[RPBE//r2SCAN+rVV10] (101̄4)-oriented MgCl₂ surface, ligand transfer Cl* + Hacac → acac* + HCl, which hands acac to a top Mg atom (originally bonded to 5 Cl), surface unit cell of 1.56 nm² (remark: r2SCAN+rVV10 missed its lab check on barriers; a higher saddle may lie on the way; a lower path may exist; the saddle may be that of another motion): E_a from the adsorbed state = 1.02 eV, saddle-point energy relative to the separated reactants = 0.71 eV, reverse activation energy from the adsorbed products = 0.04 eV
[r2SCAN+rVV10] bare Cu(111) surface, reaction RuCpEt(CO)2 → Ru(C5H5)Et(CO)* + CO* (RuCpEt(CO)2 = dicarbonyl(cyclopentadienyl)(ethyl)ruthenium), 0.88 nm² surface unit cell (remark: this method missed its lab check on barriers): activation barrier relative to the adsorbed state = 0.14 eV, ΔE‡ relative to the separated reactants = -0.71 eV
[r2SCAN+rVV10] H-terminated Si₀.₅Ge₀.₅(100)-(2×1) (one H per dimer atom), reaction SiH3Me → SiH2Me* + H* (opening one of the surface's Si-Ge bonds; SiH3Me = methylsilane), 1.22 nm² surface unit cell (remark: this method missed its lab check on barriers; one random arrangement of the alloy): activation barrier relative to the adsorbed state = 2.00 eV, ΔE‡ relative to the separated reactants = 1.74 eV
[RPBE//r2SCAN+rVV10] otherwise uncovered silicon (001) surface with 2×1 periodicity, reaction SiHCl* → SiCl* + H* (decomposition of an adsorbed fragment; the group's H moves to a surface Si atom that is two bonds from its site) bridging the two atoms of one dimer (Si and Si), surface cell area 2.36 nm² (remark: r2SCAN+rVV10 missed its lab check on barriers; the path was followed in a higher electronic state): forward reaction barrier, E_a,fwd = 0.89 eV, ΔE‡_rev = 0.83 eV
[rev-vdW-DF2//r2SCAN+rVV10] SiOCH, modeled as methylated amorphous SiO₂ with 2.8 Si-CH₃ and 1.4 OH per nm², reaction C4H12NSi* + H2O → C4H13NOSi + H* at a full inhibitor layer of bis(dimethylamino)dimethylsilane (bound by SiMe2(NMe2)2 + H* → SiC4H12N* + C2H7N; 0.7 per nm²), 1.45 nm² surface unit cell (remark: r2SCAN+rVV10 missed its lab check on layers' densities and losses; one patch of a glass that a learned potential made; the slab may have a lower form): activation barrier relative to the adsorbed state = 1.49 eV, ΔE‡ relative to the separated reactants = 1.21 eV, ΔE_r for forming the adsorbed products from the non-interacting reactants = -0.23 eV, overall reaction energy, separated reactants to separated products = 0.58 eV, energy required to desorb the gaseous product = 0.81 eV
[r2SCAN+rVV10] OH-terminated amorphous Al₂O₃ (7.2 OH nm⁻²), reaction [C5H7O2]* + Mo(C6H6)2 → [C5H7O2]Mo(C6H6)* + C6H6 at a full inhibitor layer of acetylacetone (enol) (bound by Hacac + OH* → C5H7O2* + H2O; 3.6 per nm²), 1.11 nm² surface unit cell (remark: not checked against measurements; from a constrained structure, not a true saddle; one patch of a glass that a learned potential made; the slab has a lower form; the top may be a constrained point on the way into the layer; the true top may be higher): activation barrier relative to the adsorbed state = 2.00 eV
[optB88-vdW//r2SCAN+rVV10] pristine TiN(100), reaction Mo(PhEt)2 → Mo(PhEt)* + PhEt* (Mo(PhEt)2 = bis(ethylbenzene)molybdenum) at a full inhibitor layer of pyridine (bound by pyridine → C5H4N* + ½ H2; 4.5 per nm²), 1.78 nm² surface unit cell (remark: not checked against measurements; from a constrained structure, not a true saddle; its electronic state is in doubt): activation barrier relative to the adsorbed state = 8.63 eV
[rev-vdW-DF2//r2SCAN+rVV10] β-phase Si₃N₄(0001) covered by 6.0 OH and 6.0 NH per nm², reaction O-H* + Ru(EtCp)2 → O-Ru(EtCp)* + EtCpH (Ru(EtCp)2 = bis(ethylcyclopentadienyl)ruthenium), 1.50 nm² surface unit cell (remark: r2SCAN+rVV10 missed its lab check on barriers; the slab has a lower form): activation barrier relative to the adsorbed state = 1.62 eV, ΔE‡ relative to the separated reactants = 0.85 eV
[optB88-vdW//r2SCAN+rVV10] bare W(110) surface, reaction C6H6N* + H2O → aniline + OH* at a full inhibitor layer of aniline (bound by aniline → C6H6N* + ½ H2; 2.0 per nm²), 1.48 nm² surface unit cell (remark: r2SCAN+rVV10 missed its lab check on layers' densities and losses; a higher saddle may lie on the way; includes a rearrangement of the surface; the saddle covers only part of the step; the top comes before the co-reactant splits): activation barrier relative to the adsorbed state = 0.59 eV
[r2SCAN+rVV10] clean Ge(001)-(2×1) surface, reaction SiH4(g) → SiH3* + H* (dissociative adsorption; SiH3 goes to the P atom and H to the Ge atom) at the two atoms of one dimer (bare Ge and bare P), surface cell area 2.56 nm² (remark: this method missed its lab check on barriers): E_a from the adsorbed state = 0.52 eV, ΔE_TS with reactants at infinite separation as reference = 0.11 eV, ΔE‡_rev = 1.43 eV, E_a,overall (largest energy increase from any state to a later one) = 0.52 eV
[rev-vdW-DF2//r2SCAN+rVV10] clean amorphous HfO₂ surface, etch step CF3I(g) → CF3 (on 1 Hf and 1 O) + I (on 1 Hf) (CF3I breaking its C-I bond), surface unit cell of 1.19 nm² (remark: not checked against measurements; one patch of a glass that a learned potential made): E_a from the adsorbed state = 1.70 eV, saddle-point energy relative to the separated reactants = 0.93 eV, activation barrier in the reverse direction = 2.65 eV
[rev-vdW-DF2//r2SCAN+rVV10] otherwise clean Si(001)-(2×1) with one subsurface P atom directly below the reaction site, reaction H* + H* → H2(g) (recombinative desorption) at the two atoms of one dimer (Si-H and Si-H), surface cell area 2.36 nm² (remark: r2SCAN+rVV10 missed its lab check on barriers): forward reaction barrier, E_a,fwd = 2.46 eV, reverse activation energy from the adsorbed products = 0.71 eV